First-principles data

We ran PBEsol on Fe_4/CH3–Si(111) (one CH3 on each top-layer Si atom) (most stable structure located, not reacted with the substrate) (remark: the same calculation in r2SCAN+rVV10 missed its lab check; may include a change of the surface itself; an atom lies within the surface; the lowest form lies wholly beneath the top layer; a cluster reacted with the surface in this method; the flat form isn't level) and found that its −E_form per atom of the adsorbed cluster, relative to isolated adatoms (positive = stable) is 0.52 eV, its E_detach (one atom to an isolated adatom) is 1.14 eV, its formation energy per atom with respect to bulk metal is 0.80 eV, its cluster binding energy per atom with respect to atoms in vacuum (> 0 if bound) is 4.86 eV and its binding energy relative to separate adsorbed clusters of 2 and 2 atoms (positive if bound) is 1.63 eV.

We ran PBEsol on Nb_5 cluster on 1L-MoSe2 (most stable structure located, not reacted with the substrate) (remark: the same calculation in r2SCAN+rVV10 missed its lab check; the program warned about an electronic state) and found that its −E_form per atom of the adsorbed cluster, relative to isolated adatoms (positive = stable) is 2.51 eV, its E_detach (one atom to an isolated adatom) is 3.69 eV, its formation energy per atom with respect to bulk metal is 2.50 eV and its cluster binding energy per atom with respect to atoms in vacuum (> 0 if bound) is 5.20 eV.